{"formula": "H* on Mo(321) at an acac* precoverage of 2.4 nm⁻²", "case": "1.67 nm² cell, acac: acetylacetonate", "xc": "rev-vdW-DF2", "remark": "this method missed its lab check on clean surfaces", "formation energy E_f with respect to gaseous H₂ [eV]": -0.76}
{"formula": "AlH(CH3) adsorbed on Al-terminated Al3Ti(110) precovered with 17.9 Ti per nm²", "case": "1.4 nm² cell", "xc": "r²SCAN+rVV10//rev-vdW-DF2", "remark": "the same calculation in rev-vdW-DF2 missed its lab check on clean surfaces; the program warned about an electronic state", "ΔEf vs. Al(s) and CH₄(g) [eV]": -2.40, "ΔΔE_ads vs. clean surface (positive = weaker binding) [eV]": -2.19}
{"formula": "W_Hf substitutional defect near the interface of amorphous HfO₂ on 1L WS₂", "case": "2.2 Å into the amorphous HfO2 from interface 1, at a site bonded to 7 O, Fermi level at the VBM of monolayer WS2, against bcc W and hcp Hf", "xc": "r²SCAN+rVV10", "remark": "one site in one model; the defect moves or rebonds away from this site; not checked against measurements", "defect formation energy E_f for q = 0 [eV]": 6.03, "defect formation energy E_f for q = -1 [eV]": 7.72}
{"formula": "CH₃CHC* on Ir(100)", "xc": "r²SCAN+rVV10//rev-vdW-DF2", "remark": "the same calculation in rev-vdW-DF2 missed its lab check", "formation energy ΔEf with respect to gaseous CH₄ and H₂ [eV]": 1.87}
{"formula": "single-atom Si adsorbate on the Pt(111) facet", "xc": "optB88-vdW//rev-vdW-DF2", "remark": "the same calculation in rev-vdW-DF2 missed its lab check", "formation energy ΔEf with respect to gaseous SiH₄ and H₂ [eV]": -1.75}
{"formula": "O vacancy near the a-SiO₂/monolayer-MoS₂ interface", "case": "6.1 Å deep in amorphous SiO₂ from interface 1, site coordinated to 2 Si, EF = 0 measured from the VBM of 1L MoS₂, molecular O₂ reference", "xc": "r²SCAN+rVV10", "remark": "one site in one model; not checked against measurements", "defect formation energy E_f for q = +2 [eV]": 5.88, "defect formation energy E_f for q = +1 [eV]": 6.07, "defect formation energy E_f for q = 0 [eV]": 6.00}
{"formula": "NH₂NH(ad) on a Rh(211) slab preloaded with 1.7 acac ligands per nm²", "case": "1.78 nm² cell, acac: acetylacetonate", "xc": "optB88-vdW//rev-vdW-DF2", "remark": "the same calculation in rev-vdW-DF2 missed its lab check on clean surfaces", "formation energy ΔEf with respect to gaseous NH₃ and H₂ [eV]": 0.48}
{"formula": "AlH(CH3) adsorbed on Al/Ni-terminated NiAl(110) precovered with 2.4 (Cp) per nm²", "case": "1.64 nm² cell", "xc": "RPBE//rev-vdW-DF2", "remark": "the same calculation in rev-vdW-DF2 missed its lab check on clean surfaces; the search may have missed a lower arrangement of the layer", "ΔEf vs. Al(s) and CH₄(g) [eV]": 0.14}
{"formula": "further H atom added to Ru(0001) with an existing H coverage of 9.8 atoms nm⁻²", "case": "lateral cell area: 1.02 nm²", "xc": "RPBE//rev-vdW-DF2", "remark": "the same calculation in rev-vdW-DF2 missed its lab check on clean surfaces", "formation energy E_f with respect to gaseous H₂ [eV]": -0.37, "ΔΔE_ads vs. clean surface (positive = weaker binding) [eV]": 0.10}
{"formula": "AlH(CH₃) adsorbed on the Al/Ru-terminated RuAl(110) surface", "xc": "optB88-vdW//rev-vdW-DF2", "remark": "the same calculation in rev-vdW-DF2 missed its lab check", "ΔEf vs. Al(s) and CH₄(g) [eV]": -1.73}
{"formula": "O vacancy near the interface of Hf₀.₅Zr₀.₅O₂/SiO₂ on the Si(001) substrate", "case": "1.1 Å into the amorphous Hf0.5Zr0.5O2 from interface 2, the first interface of SiO2 with Hf0.5Zr0.5O2, at a site bonded to 1 Hf + 2 Zr, Fermi level at the VBM of Si, against O2 molecules", "xc": "HISS", "remark": "one site in one model; not converged with the cell's size; a lower structure may be missing; not checked against measurements", "defect formation energy E_f for q = +2 [eV]": 4.78}
{"formula": "near-interfacial arsenic vacancy in the Al₂O₃/In₀.₅Ga₀.₅As(110) system", "case": "3.1 Å into the In0.5Ga0.5As from interface 1, the upper (110) face of In0.5Ga0.5As against Al2O3, at a site bonded to 2 Ga + 2 In, Fermi level at the VBM of In0.5Ga0.5As, against grey As", "xc": "r2SCAN", "remark": "one site in one model; not converged with the cell's size; not checked against measurements", "defect formation energy E_f for q = +1 [eV]": 1.74}
{"formula": "O-vacancy defect in a-Ga-Sn-Zn-O of metal composition Ga:Sn:Zn = 1:2:4 (atomic)", "case": "mean across sites, EF at CBM, reservoir ½O₂", "xc": "HSE06", "remark": "a learned potential made the glass; not checked against measurements; some of its traps are shallow in r2SCAN, and may ionise in a larger cell", "E^f (q = 0) [eV]": 3.37}
{"formula": "Al_Si defect near the polar-face SiO₂/4H-SiC interface", "case": "1.4 Å into the 4H-SiC from interface 2, the C face, (000-1), of 4H-SiC against SiO2, at a site bonded to 4 C, Fermi level at the VBM of 4H-SiC, against fcc Al and Si", "xc": "HSE06", "remark": "one site in one model; a hybrid's energy for a metal is a doubtful reference; not checked against measurements", "defect formation energy E_f for q = 0 [eV]": 1.77, "defect formation energy E_f for q = -1 [eV]": 2.67}
{"formula": "O vacancy in the vicinity of the a-HfO₂/a-La₂O₃ interface", "case": "in a-La₂O₃ 5.8 Å from interface 2, at a site bound to 4 La, Fermi energy at the a-La₂O₃ valence-band edge, against the isolated O₂ molecule", "xc": "HSE06", "remark": "one site in one model; includes a wider rearrangement of the stack; not converged with the cell's size; a lower structure may be missing; not checked against measurements", "defect formation energy E_f for q = +2 [eV]": -0.92}